Computed values

Q: What does r2SCAN+D3(BJ) give for Li2KF3 (space group Immm) (under 4.5 GPa)?
A: The CBM effective mass is 0.66 mₑ.

Q: What does r2SCAN meta-GGA give for Al2Ga2CdMgO8 (space group Imm2)?
A: The CBM effective mass is 0.31 mₑ.

Task: estimate the DFT (PBE) result for Nb2ScLaO8 (space group I-4) (under uniaxial strain of -3% in the [001] direction) (remark: doubtful).
Answer: CBM effective mass 2.22 mₑ

Task: estimate the DFT (PBEsol) result for ZnMg3Se4 (space group P-43m) (cell parameters taken from ZnCd3Se4).
Answer: CBM effective mass 0.16 mₑ

Q: What does r2SCAN meta-GGA give for Hf2GeSiO8 (space group I-4m2)?
A: The CBM effective mass is 0.58 mₑ.

Q: What does DFT-LDA give for Zn6Te5S (space group P31m)?
A: The CBM effective mass is 0.11 mₑ.

Task: estimate the DFT (PBEsol) result for Al2InSc2N5 (space group R-3m).
Answer: CBM effective mass 0.40 mₑ

Task: estimate the DFT (PBE) result for Hf3GeO8 (space group Pmm2) (under 12 GPa).
Answer: CBM effective mass 0.47 mₑ

Q: What does PBE+U+D3 give for AgCsO (space group Cmcm)?
A: The CBM effective mass is 0.89 mₑ.

Q: What does r2SCAN meta-GGA give for delafossite CuScO2 (space group R-3m) (under 3 GPa)?
A: The CBM effective mass is 0.68 mₑ.

Q: What does DFT (PBE) give for In2Si2O7 (space group C2/m)?
A: The CBM effective mass is 0.35 mₑ.

Task: estimate the TPSS result for Al4PAs3 (space group P3m1).
Answer: CBM effective mass 0.35 mₑ